Computed values

Crystal & Space group & System & Method & Result \\
\hline
hexagonal NaLiSe2 & P6_3/mmc, no. 194 & - & PBE+D3(BJ) & direction-averaged hole mass mh (harmonic mean) 0.648 mₑ \\
tetragonal TaSiC2 & I-42d, no. 122 & - & PET-OMAD-S (machine-learned potential) & V/N 12.1 Å³ per atom \\
Ge2SbBiSe5 & - & two-dimensional crystal & HSE06 & computed bandgap energy 1.00 eV \\
InTe & - & sheet & HSE06 & computed bandgap energy 2.30 eV \\